First-principles data

unsupported (001) nanosheet comprising 4 cationic layers of orthorhombic Pca21-ZrO2, polarization along c, 1 OH⁻ adsorbed on the positive surface and 1 H⁺ on the negative surface per 27 Å² cell / r2SCAN on r2SCAN+rVV10 geometries (remark: not checked against measurements; sensitive to the arrangement of H) / vacuum level on the side the polarization points toward minus that on the opposite side: -0.07 eV
unsupported (111) nanosheet comprising 5 cationic layers of orthorhombic Pca21-HfO2, ε_biaxial = -1.5%, 1 OH⁻(ads) on P+ and 1 H⁺(ads) on P− per cell of area 44 Å², polar axis ∥ [001] / LDA on r2SCAN+rVV10 geometries (remark: not checked against measurements; sensitive to the arrangement of H) / vacuum level on the side the polarization points toward minus that on the opposite side: 0.29 eV
unsupported (001) nanosheet comprising 6 cationic layers of orthorhombic Pca21-Hf0.5Zr0.5O2, c-axis polarization, alternating hafnium and zirconium planes, uptake of 4 H2O per face, negative face gaining 1 H⁺ from the positive face, both per 26 Å² cell / HSE06 on r2SCAN+rVV10 geometries (remark: not checked against measurements; some molecules are loosely bound and turn easily; sensitive to the arrangement of H) / vacuum level on the side the polarization points toward minus that on the opposite side: -0.05 eV
substrate-free film of 10 cation layers cut parallel to (0001) from a wurtzite-type AlN crystal (P63mc), 2×2 slab, F⁻ on the positive side and H⁺ on the negative side, each at a coverage of 3 per 33 Å² / LDA on r2SCAN+rVV10 geometries (remark: not checked against measurements; sensitive to the arrangement of H) / vacuum level on the side the polarization points toward minus that on the opposite side: 6.38 eV
substrate-free film of 6 cation layers cut parallel to (0001) from a wurtzite-type GaN crystal (P63mc), uncovered surfaces / PBEsol on r2SCAN+rVV10 geometries (remark: not checked against measurements; unsure, as the film's gap is nearly or fully closed in r2SCAN+rVV10) / vacuum level on the side the polarization points toward minus that on the opposite side: -2.33 eV